Computed values

* bare (111) slab of bixbyite-phase In₂O₃, surface O atom (bonded to 2 In, and to O of the adsorbate; 0.2 Å above the adsorbate-free surface's top heavy atom) beside adsorbed atomic O, surface coverage 0.56 nm⁻²: PBEsol ΔSCF on r2SCAN+rVV10 geometries (remark: a bond of the surface opens) core-level O 1s binding energy (from the vacuum level of the adsorbate-free surface, calibrated to one measured line) 536.40 eV, core-level O 1s binding-energy shift (relative to the substrate's own line) 1.30 eV
* (101)-oriented alpha-cristobalite SiO₂ with 4.9 Q3 Si-OH surface sites per nm², band of the Si-O stretch of OH bonded to Si (mixed with the bend of OH bonded to Si; motion of the slab's own bonds; one mode per cell) at the reacting site before the step O-MoCl3(OH)* + H2O → O-MoCl2(OH)2* + HCl (earlier: MoCl5 binds at O-H and loses Cl as HCl, then H2O replaces the grafted group's Cl with OH, releasing HCl), simulation cell of 1.6 nm²: rev-vdW-DF2 (remark: not checked against measurements) infrared intensity (per cell, field normal to the surface) 25 km/mol
* hexafluoroacetylacetone (enol) adsorbed on hydroxylated rutile SnO2(110), with 4.7 terminal OH and 4.7 bridging OH per nm², non-dissociative adsorption, θ = 0.78 nm⁻²: RPBE-D3//r2SCAN+rVV10 (remark: not checked against measurements; depends on the slab's thickness) adsorption energy (negative if bound) -0.53 eV
* hydroxylated monoclinic HfO2(-111), with 2.3 terminal OH and 2.3 bridging OH per nm², Mo atom (in Cl3HMoO; bonded to O and 3 Cl, and to 2 O of the surface) of the adsorbed product of the step O-MoCl4* + H2O → O-MoCl3(OH)* + HCl (earlier: MoCl5 binds at O-H and loses Cl as HCl), coverage 0.76 per nm²: r2SCAN ΔSCF on r2SCAN+rVV10 geometries (remark: its lab check passed, but had no case like this; its calibration, in a metal, may not carry over; the product may have lower forms; about the mean of a spin-split line; functionals disagree widely; less sure for a transition metal in a compound) core-level Mo 3d5/2 binding energy (from the vacuum level of the adsorbate-free surface, calibrated to one measured line) 237.00 eV
* MFM capacitor at V = 0 (film: Pca21 Hf₀.₅Zr₀.₅O₂ (001), both electrodes: W (110)), 8 cation planes thick, ordered alloy, bcc W strained to fit the film, abrupt single-domain model, polarization counted from cubic fluorite, with V in place of all the outermost cations and 1/2 O added for each outermost cation at its top interface, polarized toward the top interface, planes counted from the interface that the polarization points away from: r2SCAN+rVV10 (remark: not checked against measurements) mean cation Bader charge in cation plane 7 2.66 e, mean cation Bader charge in cation plane 8 1.82 e
* amorphous oxide of Ga and Zn in the atomic ratio 1:1, O atom (bonded to 2 Ga and 2 Zn; to 1 Ga and 2 Zn without the defect; 3.81 Å from the defect) at interstitial H (charge -1; as a hydroxyl; nearest metals Zn at 2.2 Å, Zn at 2.4 Å, Ga at 2.5 Å, Ga at 3.0 Å and Ga at 3.0 Å): LAK on r2SCAN geometries (remark: such values missed their lab check; a learned potential made the glass; metals trap two of the electrons; includes a lasting rearrangement of the glass) quadrupole coupling C_Q of ¹⁷O -1.89 MHz
* reaction SiH3CH3* → CH3* + SiH3* on Co/Si-terminated CoSi(100) precovered with 3.2 Me-amd per nm², 1.56 nm² cell, Me-amd: N,N'-dimethylacetamidinate: optB88-vdW//rev-vdW-DF2 (remark: the same calculation in rev-vdW-DF2 missed its lab check on clean surfaces' barriers; it may split as it lands; the layer has a lower arrangement that the search missed) activation barrier from the adsorbed reactant 1.42 eV
* the gas-phase ligand exchange Ti(N(CH3)2)4 + SiH2I2 → Ti(N(CH3)2)3I + SiH2IN(CH3)2: r2SCAN-D4//ωB97X-D3(BJ) (remark: not checked against measurements; part of the path wasn't followed, so the barrier may be higher) transition-state enthalpy at 298 K (relative to the separated reactants, singlet path) -7.4 kJ/mol
* rock-salt phase of Al₀.₇₅Sc₀.₂₅N containing 2.08 at.% Si (cation basis) and 2.08 at.% C (anion basis), relaxed lattice parameters and positions (zero stress), one Al₃₅Sc₁₂SiCN₄₇ SQS, no configurational averaging: HSE06 on r2SCAN+rVV10 geometries (remark: this method missed its lab check) calculated band gap (counting any defect levels) 2.86 eV
* amorphous oxide of In and Ga in the atomic ratio 1:5, O atom (bonded to 1 In and 2 Ga; to 1 In and 1 Ga without the defect; 2.52 Å from the defect) at an O vacancy holding one H (charge -1; as H on metal; the missing O was bonded to 4 Ga; nearest metals Ga at 1.4 Å, Ga at 1.8 Å, Ga at 2.3 Å, Ga at 2.5 Å and Ga at 3.3 Å): r2SCAN (remark: not checked against measurements; a learned potential made the glass; it may ionize in a larger cell; metals trap two of the electrons, and in HSE06 such forms are almost never as stable as charge +1; without the cell's charged background, about 0.2 eV higher per unit of positive charge; with the core hole its sign may differ) initial-state O 1s binding-energy shift (relative to its element's mean in the defect-free film) -0.24 eV, initial-state O 1s binding-energy shift (relative to the same atom without the defect) 0.20 eV
* diamond (Fd-3m structure) in which tellurium substitutes for 3.12% of the carbon atoms (5.5×10²¹ impurities per cubic centimeter), ordered doping, neutral 3m-symmetry centers, lattice parameters constrained to undoped r2SCAN values, excluding spin-orbit coupling: r2SCAN (remark: not checked against measurements; another form is close in energy, and other methods may prefer it; its carriers are neither clearly free nor bound) mean energy of the Te p level in the conduction band (above the valence band edge) 5.09 eV, bottom of the Te p level in the conduction band (above the valence band edge) 4.80 eV, top of the Te p level in the conduction band (above the valence band edge) 5.59 eV, filling of the Te p level in the conduction band 0.0 %, share on Te of the Te p level in the conduction band 32 %
* 4H-SiC in P63mc, Ga on Si's site next to Sc on Si's site, 4H polytype, charge -1, spin 1/2, on the hexagonal site of Si and the quasi-cubic site of Si, about Cs symmetry, nucleus: C with 3 Si at 1.84 to 1.85 Å and 1 Ga at 1.98 Å, 3.11 Å from the atom with the most spin, mean of 2 alike: r2SCAN on HSE06 geometries net spin on the atom (in its Voronoi cell) 0.032 electrons
* monoclinic ZrO2 in P21/c, Cl on O's site next to Sc on Zr's site, charge -1, spin 1/2, on the O site with 3 Zr at a mean 2.09 Å, about C1 symmetry, nucleus: Zr with 6 O at 2.11 to 2.28 Å and 1 Cl at 2.44 Å, with the most spin: HSE06 (remark: not checked against measurements) quadrupole coupling eQVzz/h of ⁹¹Zr -21.3 MHz, field-gradient asymmetry η 0.25
* trivalent Si center back-bonded to two Si atoms and one O atom near the Si(001)/HfSiO₄ interface, 0.7 Å into the Si from interface 1, the upper (001) face of Si against HfSiO4, total charge 0, reaction: among the atoms of Si• + HCl, a step that breaks O-Hf and O-H and forms Si-H and Si-Cl: r2SCAN (remark: one path at one site in one model; a more direct path may be much lower; the start was held apart, and is no minimum; not checked against measurements) forward barrier 0.40 eV
* Ni in No. 225, under (111)[11̄0] shear, all other stress components relaxed: RPBE (remark: not checked against measurements) engineering shear strain at the peak stress 14 %
* N at a subsurface interstitial site of Si-terminated NbSi₂(101̄2), 10 N adatoms per cell (9.8 nm⁻²), the most weakly bound one moved to its preferred subsurface site no deeper than 2.15 Å while the rest remain adsorbed: rev-vdW-DF2 (remark: this method missed its lab check on pure metals; the layer reconstructs the surface, and other reconstructions may be lower) energy relative to N on the surface -0.43 eV
* ZnTe in F-43m, Sb on Te's site, charge -1, no free-carrier scattering, 1e20 defects/cm³, 300 K, relaxation-time approximation: HSE06 (partly with r2SCAN force constants) + T-matrix and Boltzmann transport (remark: the same calculation in r2SCAN missed its lab check on dopants that give free carriers; the defect's scattering is probably a little low; the change in the bonds probably reaches beyond the atoms calculated) phonon frequency (below which 50% of the heat is carried) 0.96 THz, phonon mean free path (below which 50% of the heat is carried) 420 nm
* TaN in No. 187, freestanding 1.3-nm-thick (0001)-oriented thin film, 9 atomic planes, Ta termination on each side, ordered O adsorption on the top surface at 6.7 atoms nm⁻², [11̄00] transport at 300 K: r2SCAN (remark: not checked against measurements; a slightly lower magnetic state may exist) ballistic conductance per width 7.73 G₀/nm, ballistic conductance per cross-sectional area 0.461 ×10¹⁵ S/m², ratio to the bulk's ballistic conductance per area 12.9, ratio to the bulk's conductivity (at the same constant relaxation time) 11.7
* amorphous phase of In-Ga-Zn-O with 4:1:1 cation stoichiometry, O atom (bonded to 2 In and 1 Zn; 3.07 Å from the defect) at an O vacancy holding one H (charge -1; as H on metal; the missing O was bonded to 3 In and 1 Zn; nearest metals In at 1.9 Å, Zn at 2.2 Å, In at 2.3 Å, In at 2.5 Å and Ga at 3.2 Å): r2SCAN (remark: not checked against measurements; a learned potential made the glass; it may ionize in a larger cell; metals trap two of the electrons, and in HSE06 such forms are almost never as stable as charge +1; without the cell's charged background, about 0.2 eV higher per unit of positive charge; with the core hole its sign may differ) initial-state O 1s binding-energy shift (relative to its element's mean in the defect-free film) -0.66 eV, initial-state O 1s binding-energy shift (relative to the same atom without the defect) 0.11 eV
* Br adatom on Mo(321) precovered with 6.3 Br atoms per nm², A = 1.11 nm²: rev-vdW-DF2 net Bader charge on the adsorbate -0.47 e, work function change on adsorption 0.11 eV, highest harmonic wavenumber of the adsorbate 168 cm-1
* the reaction H2* → 2 H* on Si-terminated C54-TiSi2(111) precovered with 17.6 H per nm², 1.36 nm² cell: harmonic transition-state theory on optB88-vdW//rev-vdW-DF2 (remark: the same calculation in rev-vdW-DF2 missed its lab check on clean surfaces' barriers; the layer has a lower arrangement that the search missed; the barrier may be too high, as the path starts above the reactants' lowest state; the surface itself rearranges; the layer rearranges into a higher form than its reference, and a lower one may exist; the search may have missed a lower arrangement of the layer; may include a further rebuilding of the surface; DFT didn't follow the whole path) log10 of the reaction probability per collision from the gas (300 °C, if the layer doesn't block it) -5.5
* polar orthorhombic (Pca21) Hf0.5Zr0.5O2 with Y on 12.5% of the cation sites and compensating vacancies on 3.12% of the O sites, (001) film at +2% biaxial strain, one quasi-random Hf14Zr14Y4O62 cell: r2SCAN+rVV10 mean polar displacement of the anions from their fluorite sites 0.229 Å
* N at the Σ7 (111) twist grain boundary in fcc Cu, one solute atom per 1.16 nm²: r2SCAN (remark: not checked against measurements) free-surface segregation energy from an interstitial site in bulk Cu (negative if bound) (solute at its most stable site on either fracture surface) -0.69 eV
* amorphous phase of In-Ga-Zn-O with 2:3:1 cation stoichiometry, Zn atom (bonded to 4 O; 2.35 Å from the defect) at interstitial H (charge +1; as a hydroxyl; nearest metals Zn at 2.3 Å, Ga at 2.6 Å, In at 2.6 Å, In at 2.7 Å and Ga at 2.9 Å): r2SCAN (remark: such values missed their lab check; a learned potential made the glass) quadrupole coupling C_Q of ⁶⁷Zn 21.4 MHz, field-gradient asymmetry η 0.84